Simulation summary

With r2SCAN+U, we obtain for Pb2NiNpO8 [No. 65] a magnetic moment per atom of 0.00 μ_B/atom.
Calculations on C22H24Cl2Cu2F2N4O12 [No. 2] with r2SCAN+rVV10 yield a magnetic moment per atom of 0.00 μ_B/atom.
With r2SCAN, we obtain for PbTc2O6 [No. 166] a magnetic moment per atom of 0.00 μ_B/atom.
With r2SCAN, we obtain for Co5Zn3 [No. 65] a magnetic moment per atom of 1.06 μ_B/atom.
Calculations on V7Mo [No. 166] with r2SCAN yield a magnetic moment per atom of 0.00 μ_B/atom.
Calculations on Sr2AgCuF8 [No. 2] with r2SCAN yield a magnetic moment per atom of 0.00 μ_B/atom.
With r2SCAN+U+rVV10, we obtain for K5V3Br12 [No. 189] a magnetic moment per atom of 0.40 μ_B/atom.
Calculations on MnSnF4 [No. 109] with r2SCAN+U yield a magnetic moment per atom of 0.00 μ_B/atom.